Calculated properties

Cd3ZnS3Te in P3m1; DFT (PBEsol); G_VRH 16.18 GPa; Young's modulus E in the Hill approximation 44.25 GPa; elastic modulus C11 75.56 GPa; elastic modulus C12 44.70 GPa; elastic modulus C13 40.45 GPa; elastic modulus C33 101.9 GPa
BeHg2ZnSeTe3 in Pm; r2SCAN meta-GGA; G_VRH 20.54 GPa; Young's modulus E in the Hill approximation 53.94 GPa; highest Γ-point phonon frequency of the simulation cell 480.6 cm-1; E_mix (ref. Hg3ZnSeTe3 and Be3ZnSeTe3, both Pmm2) 12.11 meV/atom; Hill-averaged Poisson ratio 0.313; polycrystalline longitudinal sound velocity 3.326 km/s
CaPdMnGe2 in I-4m2; SevenNet-0 (machine-learned potential); G_VRH 18.69 GPa; Young's modulus E in the Hill approximation 51.36 GPa; elastic modulus C11 87.89 GPa; elastic modulus C12 48.97 GPa; elastic modulus C13 60.35 GPa; elastic modulus C33 106.5 GPa
AlIn2N2P in Imm2; r2SCAN meta-GGA; G_VRH 56.29 GPa; Young's modulus E in the Hill approximation 146.2 GPa; Hill-averaged Poisson ratio 0.299; polycrystalline longitudinal sound velocity 6.114 km/s; transverse elastic wave velocity in the polycrystal 3.275 km/s; Debye temperature from elastic constants 426.5 K
Ac4O4BrCl3 in I4mm; MACE-MPA-0 (machine-learned potential); G_VRH 27.42 GPa; Young's modulus E in the Hill approximation 71.80 GPa; highest Γ-point phonon frequency of the simulation cell 474.7 cm-1; E_mix (ref. AcOBr and AcOCl, both P4/nmm) 4.148 meV/atom; Hill-averaged Poisson ratio 0.309; polycrystalline longitudinal sound velocity 3.716 km/s
Li2BaCd2SiGe in C2/m; PET-OMat-S (machine-learned potential); G_VRH 25.05 GPa; Young's modulus E in the Hill approximation 61.72 GPa; highest Γ-point phonon frequency of the simulation cell 321.7 cm-1; E_mix (ref. Li2BaCd2Ge2 and Li2BaCd2Si2, both R-3m) 1.160 meV/atom; Hill-averaged Poisson ratio 0.232; polycrystalline longitudinal sound velocity 3.817 km/s
BaCaCuN in Cmcm; PET-OMat-S (machine-learned potential); G_VRH 23.02 GPa; Young's modulus E in the Hill approximation 58.03 GPa; highest Γ-point phonon frequency of the simulation cell 383.7 cm-1; Hill-averaged Poisson ratio 0.260; polycrystalline longitudinal sound velocity 4.024 km/s; transverse elastic wave velocity in the polycrystal 2.290 km/s
V4Pd5 in I4/mmm; MEAM (force field); G_VRH 55.09 GPa; Young's modulus E in the Hill approximation 151.1 GPa; elastic modulus C11 300.1 GPa; elastic modulus C12 125.1 GPa; elastic modulus C13 170.0 GPa; elastic modulus C33 238.6 GPa
HfV3In2C2 in P3m1; PET-MAD-S 1.6 (machine-learned potential); G_VRH 87.10 GPa; Young's modulus E in the Hill approximation 213.8 GPa; elastic modulus C11 246.9 GPa; elastic modulus C12 74.02 GPa; elastic modulus C13 75.03 GPa; elastic modulus C33 235.2 GPa
Cu7Zn2 in P-62m; MACE-MPA-0 (machine-learned potential); G_VRH 38.96 GPa; Young's modulus E in the Hill approximation 105.6 GPa; elastic modulus C11 197.5 GPa; elastic modulus C12 99.23 GPa; elastic modulus C13 74.87 GPa; elastic modulus C33 200.0 GPa
Pt8CuAg in P4/m; EAM (force field); G_VRH 70.08 GPa; Young's modulus E in the Hill approximation 193.6 GPa; highest Γ-point phonon frequency of the simulation cell 191.4 cm-1; E_mix (ref. Pt4Cu and Pt4Ag, both I4/m) 1.087 meV/atom; Hill-averaged Poisson ratio 0.381; polycrystalline longitudinal sound velocity 4.301 km/s
Mn3Fe4 in R3m; MACE-MPA-0 (machine-learned potential) (remark: not the ground state); G_VRH 75.19 GPa; Young's modulus E in the Hill approximation 191.3 GPa; elastic modulus C11 284.3 GPa; elastic modulus C12 91.95 GPa; elastic modulus C13 44.87 GPa; elastic modulus C33 325.7 GPa
TaSe2H in Cm; r2SCAN+D3(BJ); G_VRH 34.84 GPa; Young's modulus E in the Hill approximation 86.16 GPa; elastic modulus C11 213.2 GPa; elastic modulus C12 60.56 GPa; elastic modulus C13 9.88 GPa; elastic modulus C33 46.95 GPa
Zr4CoRu3Si4 in P-1; SevenNet-l3i5 (machine-learned potential) (remark: doubtful: it relaxed to a cell whose proportions differ from the given one's by over 8%); G_VRH 56.52 GPa; Young's modulus E in the Hill approximation 153.5 GPa; highest Γ-point phonon frequency of the simulation cell 383.8 cm-1; E_mix (ref. ZrCoSi and ZrRuSi, both Cmcm) -13.05 meV/atom; Hill-averaged Poisson ratio 0.357; polycrystalline longitudinal sound velocity 5.934 km/s
HgZnSe2 in Pna21; MACE-MPA-0 (machine-learned potential); G_VRH 17.63 GPa; Young's modulus E in the Hill approximation 47.08 GPa; Hill-averaged Poisson ratio 0.335; polycrystalline longitudinal sound velocity 3.306 km/s; transverse elastic wave velocity in the polycrystal 1.646 km/s; Debye temperature from elastic constants 183.2 K
Pd8Se7S in P1; PET-MAD-S 1.6 (machine-learned potential); G_VRH 23.54 GPa; Young's modulus E in the Hill approximation 65.79 GPa; highest Γ-point phonon frequency of the simulation cell 339.8 cm-1; E_mix (ref. PdSe and PdS, both P42/m) 2.721 meV/atom; Hill-averaged Poisson ratio 0.397; polycrystalline longitudinal sound velocity 4.256 km/s